Computed values

Cl-covered α-cristobalite SiO2(101) (Cl coverage 4.9 nm⁻²), reaction Cl* + MoOCl4 → MoOCl5* (bound by one of its O in the place of that Cl), 1.63 nm² cell by ωB97M-V//r2SCAN+rVV10 (remark: not checked against measurements) => reaction energy from the separated reactants to the adsorbed products 0.26 eV
pristine TiN(100), reaction 2 CH3SO3* → C2H6SO3* + SO3* at a full inhibitor layer of methanesulfonic acid (bound by MeSO3H → CH3SO3* + ½ H2; 5.6 per nm²), 1.78 nm² cell by RPBE//r2SCAN+rVV10 (remark: r2SCAN+rVV10 missed its lab check on layers' densities and losses; other bonds change too; the products may lie far above their lowest places) => reaction energy to the adsorbed products 1.99 eV
pristine Ru(0001), reaction Ru(tmm)(CO)3 → Ru(tmm)(CO)2* + CO* (Ru(tmm)(CO)3 = tricarbonyl(trimethylenemethane)ruthenium) at a full inhibitor layer of phenol (bound by phenol → C6H5O* + ½ H2; 2.5 per nm²), less one molecule per cell,, 1.57 nm² cell by r2SCAN+rVV10 => shorter forming-or-breaking Ru-C distance at the TS 2.09 Å, longer reacting Ru-C distance at the transition state 2.62 Å, saddle-point distance d_TS between the reacting Ru atoms 2.71 Å
pristine Mo(110), reaction InCp → C5H4In* + H* (by C-H scission; InCp = (cyclopentadienyl)indium) at a full inhibitor layer of (dimethylamino)trimethylsilane (bound by SiMe3(NMe2) → SiC5H14N* + ½ H2; 2.0 per nm²), 1.54 nm² cell by r2SCAN+rVV10 (remark: not checked against measurements; a higher saddle may lie on the way; the inhibitors move aside, over an unknown barrier; the top may be a constrained point on the way into the layer) => ΔE‡ relative to the separated reactants -0.05 eV, transition-state energy difference between the inhibited and uninhibited surfaces (inhibited − uninhibited, each at its best site) 2.33 eV
pristine Cu(111), reaction Ru(tmm)(CO)3 → Ru(tmm)(CO)2* + CO* (Ru(tmm)(CO)3 = tricarbonyl(trimethylenemethane)ruthenium), 0.88 nm² cell by rev-vdW-DF2//r2SCAN+rVV10 (remark: r2SCAN+rVV10 missed its lab check on barriers; an approximate top, which may be no true saddle) => ΔE‡ relative to the separated reactants -0.05 eV
bare W(110), H2O adsorbed on a full inhibitor layer of C6H6 (bound by C6H6 → C6H5* + ½ H2; 2.7 per nm²), 1.48 nm² cell by RPBE//r2SCAN+rVV10 (remark: r2SCAN+rVV10 missed its lab check on layers' densities and losses; includes a rearrangement of the surface) => non-dissociative adsorption energy (negative if bound) 0.46 eV
amorphous HfO2 surface bearing 6.7 OH groups per nm², reaction C6H5FN* + H* → FC6H4NH2 at a full inhibitor layer of FC6H4NH2 (bound by FC6H4NH2 + OH* → C6H5NF* + H2O; 3.3 per nm²), 1.19 nm² cell by transition-state theory on ωB97M-V//r2SCAN+rVV10 (remark: r2SCAN+rVV10 missed its lab check on layers' densities and losses; one patch of a glass that a learned potential made; with estimated vibrations) => lg(k_forward/s⁻¹) at 250 °C 1.5
amorphous Al2O3 surface bearing 7.2 OH groups per nm², reaction O-H* + WOCl4 → O-WOCl3* + HCl at a full inhibitor layer of (dimethylamino)trimethylsilane (bound by SiMe3(NMe2) + H* → SiC3H9* + C2H7N; 2.7 per nm²), less one molecule per cell,, 1.11 nm² cell by rev-vdW-DF2//r2SCAN+rVV10 (remark: not checked against measurements; one patch of a glass that a learned potential made; the slab has a lower form) => ΔE‡ relative to the separated reactants -0.60 eV, activation barrier relative to the adsorbed state 0.52 eV, transition-state energy difference between the inhibited and uninhibited surfaces (inhibited − uninhibited, each at its best site) 0.49 eV, reaction energy from the separated reactants to the adsorbed products -1.32 eV, reaction energy including product desorption, relative to the separated reactants -1.11 eV
Si(100)-(2×1), with one H on each dimer atom, reaction Si-H* + MoO2Cl2 → Si-(MoO2Cl2·H)*, 1.18 nm² cell, gas at 10 Pa by transition-state theory on rev-vdW-DF2//r2SCAN+rVV10 (remark: this method missed its lab check on sticking probabilities; a lower, reacted state exists; the product can fall back, so it assumes a further step that takes 1 s; with estimated vibrations) => log10 of the net turnover frequency in s⁻¹ at 150 °C, neglecting competing reactions -7.9, log10 of the net turnover frequency in s⁻¹ at 250 °C, neglecting competing reactions -9.0, log10 of the net turnover frequency in s⁻¹ at 350 °C, neglecting competing reactions -9.7, log10 of the net turnover frequency in s⁻¹ at 450 °C, neglecting competing reactions -10.2